DFT results

crystal & symmetry & system & functional & result & experimental value \\
\hline
NbZr2N & No. 71 & - & r²SCAN & crystallographic density D_x 6.953 g/cm³; average nearest-neighbor distance 2.187 Å; lattice parameter along the a axis 3.328 Å; unit-cell edge length b 4.213 Å; c 9.856 Å; average distance from the Nb site to its 2 nearest neighbors 2.107 Å & - \\
SnGe5Pb2 & No. 25 & - & r²SCAN & crystallographic density D_x 6.490 g/cm³; average nearest-neighbor distance 2.576 Å; lattice parameter along the a axis 4.262 Å; unit-cell edge length b 8.677 Å; c 6.200 Å; average distance from the Pb site to its 4 nearest neighbors 2.767 Å & - \\
Nb & - & uniaxially strained by -1% along [001] & r²SCAN & crystallographic density D_x 8.573 g/cm³; average nearest-neighbor distance 2.859 Å; shortest Nb nearest-neighbour distance 2.859 Å; maximum first-shell Nb–neighbour separation r_max 2.859 Å; average strain perpendicular to the loading direction 0.371 % & unstrained Nb (cubic, Im-3m): density 8.57 g/cm³ (298 K) \\
La4PdPt3Si4 & No. 1 & P1 atomic arrangement & r²SCAN & crystallographic density D_x 8.452 g/cm³; average nearest-neighbor distance 2.694 Å; lattice parameter along the a axis 7.904 Å; unit-cell edge length b 8.553 Å; c 8.554 Å & - \\
Pb3S2Te & No. 12 & Immm atomic arrangement & HSE06 & crystallographic density D_x 7.695 g/cm³; average nearest-neighbor distance 2.994 Å & - \\
K3TaSe3Te & No. 36 & - & HSE06 & crystallographic density D_x 3.897 g/cm³; average nearest-neighbor distance 2.770 Å; lattice parameter along the a axis 10.66 Å; unit-cell edge length b 12.56 Å; c 8.437 Å; average distance from the K site to the atoms in its nearest-neighbour shell 3.690 Å & - \\
Rb3FeO4 & No. 139 & - & HSE06 & crystallographic density D_x 3.853 g/cm³; average nearest-neighbor distance 2.219 Å; lattice parameter along the a axis 6.470 Å; c 7.746 Å; average distance from the Rb site to the atoms in its nearest-neighbour shell 2.993 Å & - \\
Zn3PdGa3Sn2 & No. 189 & - & GGA-PBEsol & crystallographic density D_x 7.484 g/cm³; average nearest-neighbor distance 2.654 Å; lattice parameter along the a axis 7.512 Å; c 3.401 Å; average distance from the Zn site to the atoms in its nearest-neighbour shell 2.642 Å & - \\
Co2Rh2NiAg & No. 38 & - & GGA-PBEsol & crystallographic density D_x 10.74 g/cm³; average nearest-neighbor distance 2.554 Å; lattice parameter along the a axis 3.601 Å; unit-cell edge length b 3.758 Å; c 11.20 Å; average distance from the Rh site to its 12 nearest neighbors 2.605 Å & - \\
C15 LuNi2 & - & - & r²SCAN & crystallographic density D_x 11.25 g/cm³; average nearest-neighbor distance 2.623 Å; lattice parameter along the a axis 7.015 Å; average distance from the Lu site to its 16 nearest neighbors 2.940 Å & a = 7.083 Å (C15 Cu2Mg type) \\
RbNa2Ag3P2 & No. 166 & - & GGA-PBEsol & crystallographic density D_x 4.641 g/cm³; average nearest-neighbor distance 2.721 Å; lattice parameter along the a axis 5.683 Å; c 19.84 Å; average distance from the Ag site to its 2 nearest neighbors 2.439 Å & - \\
Ag3Cu3Sn2 & No. 47 & - & GGA-PBEsol & crystallographic density D_x 9.709 g/cm³; average nearest-neighbor distance 2.777 Å; lattice parameter along the a axis 3.919 Å; unit-cell edge length b 4.060 Å; c 8.080 Å; average distance from the Ag site to its 12 nearest neighbors 2.845 Å & - \\